Computed values

When a neutral P-on-Al antisite defect in zinc-blende AlP (space group F-43m, #216) (supercell of 54 atoms, under phosphorus-rich conditions) is calculated with DFT-LDA (remark: doubtful: it includes the strain energy of another functional's geometry), the formation energy is 1.7 eV.
When a neutral interstitial H atom in TaV4Cr (space group F-43m, #216) (24-atom supercell, referenced to the pure elements) is calculated with TPSS (remark: doubtful: it includes the strain energy of another functional's geometry), the formation energy is -0.4 eV.
We ran PBE+D4 on a neutral monovacancy in rhombohedral Sb (space group R-3m, #166) (32-atom supercell, referenced to the pure elements) (remark: doubtful: it includes the strain energy of another functional's geometry) and found that its formation energy is 1.8 eV. In the lab, Sb (rhombohedral, R-3m) shows a vacancy formation energy of 1.4 eV.
We ran DFT (PBE) on a neutral H interstitial in ZrTi2N3 (space group P-3m1) (24-atom cell, from the pure elements) and found that its formation energy is 1.8 eV.